Calculated properties

1. NaAlAsI(110) surface [Fmmm], 11.7 Å thick: LDA (remark: doubtful: it includes the strain energy of another functional's geometry) surface energy 0.35 J/m2
2. stishovite (SiO2) [P42/mnm], (110) surface, 5.9 Å film: non-SCC DFTB (tight binding) surface energy 0.62 J/m2; vs experiment: SiO2 (phase not stated): mean surface energy = 0.307 J/m² (silica)
3. Sn3Si7 [I-4m2]: SCAN density of states within about 0.4 eV of the Fermi level 0.118 states/eV per atom
4. Ca2NCl [R-3m], Si substituting for N, 1 in 7: GGA-PBEsol lattice constant a 3.694 Å, lattice constant c 19.81 Å, mean distance from the doped site to its 6 nearest neighbours 2.737 Å, change in volume per atom 5.721 %
5. SnSiGe2O8 [P-1]: GGA-PBE (remark: doubtful) hole mass (harmonic mean over directions) 2.963 m_e
6. GaAlAs2, (11-20) film, about 8 Å thick ({110} on the underlying cubic axes), with Sb for the outermost As: GGA-PBEsol electron affinity 4.16 eV
7. hexagonal GaTe [P63/mmc], sheet, 2 layers: PBEsol+D3 electron affinity 4.09 eV
8. LiI (lithium iodide) [Fm-3m]: r²SCAN static permittivity 18.6; vs experiment: static permittivity = 16.85